gaseous BaO⁻, doublet, anion of: barium monoxide by ωB97X-D3(BJ) => Ba–O distance 1.963 Å
gaseous Ba(OtBu)2 by PBE0-D3(BJ) => central-atom-to-ligand Ba-O distance 2.252 Å, intrinsic atomic orbital charge on the central Ba 1.95 e, QTAIM charge on the central Ba 1.58 e
gaseous Ba(OH), name: hydroxobarium by ωB97X-D3(BJ) => Ba–O distance 2.194 Å
gaseous Ba(OEt)2 by PBE0-D3(BJ) => central-atom-to-ligand Ba-O distance 2.253 Å, intrinsic atomic orbital charge on the central Ba 1.95 e, QTAIM charge on the central Ba 1.58 e